Calculated properties

r²SCAN predicts that substitutional Pb on the B site (Pb_B) in AlCu2BSe4 (I-4, no. 82) (substitution level 1/4) has a substitution energy of 0.80 eV.
PET-OMat-S (machine-learned potential) gives Ru substituting for Fe (site 1 of 3) in FeGa (R-3m) (1 in 13) a substitution energy of 0.43 eV.
HSE06 gives substitutional Lu on the Sc site (Lu_Sc) (4-fold site) in AgSc5Se8 (I-4m2, no. 119) (substitution level 1/10) (remark: doubtful: it includes the strain energy of another functional's geometry) a substitution energy of -0.25 eV.
HSE06 gives substitutional As on the Se site (As_Se) (site 3 of 4) in Ti5CsSe8 (C2/m, no. 12) (substitution level 1/16) (remark: doubtful: it includes the strain energy of another functional's geometry) a substitution energy of 1.24 eV.
r²SCAN gives substitutional Li on the Sn site (Li_Sn) in Sn3BaO4 (P-62c, no. 190) (substitution level 1/12) a substitution energy of 0.20 eV.
MACE-MPA-0 (machine-learned potential) predicts that substitutional Ir on the Co site (Ir_Co) in full-Heusler AlCo2Mn (substitution level 1/16) has a substitution energy of -0.36 eV.
HSE06 gives substitutional Ag on the Cu site (Ag_Cu) in Cu3Co2Ti3 (P-62m, no. 189) (substitution level 1/9) a substitution energy of 0.26 eV.
HSE06 gives substitutional La on the Sr site (La_Sr) (site 3 of 3) in Zn6CaSr5 (C2/m, no. 12) (substitution level 1/15) a substitution energy of -0.51 eV.